crystal & case & method & remark & core-level O 1s binding energy (from the vacuum level of the adsorbate-free surface, calibrated to one measured line) [eV] & core-level O 1s binding-energy shift (relative to the substrate's own line) [eV] \\
\hline
(101)-oriented α-cristobalite SiO$_2$ with a single-silanol surface concentration of 4.9 × 10¹⁴ cm⁻² & surface O atom (bonded to Si, and to Sn of the adsorbate; level with the adsorbate-free surface's top heavy atom) beside reacted Sn(iPr)(NMe2)3 (turned into C9H27N3Sn (with H2 from the slab, on O)), coverage 0.61 per nm² & PBEsol ΔSCF on r²SCAN+rVV10 geometries & its lab check passed, but had no case like this; other products may be lower & 536.33 & -1.61 \\